1. lithium zirconium tungsten oxide Li2ZrWO6 in P4/m: MACE-MPA-0 (machine-learned potential) lowest ω_opt(Γ) (< 0 if imaginary) -237.3 cm⁻¹
2. ordered Al0.6In0.4P0.6Sb0.4 in Cm: PET-OMAD-S (machine-learned potential) mean atomic volume 25.6 Å3/atom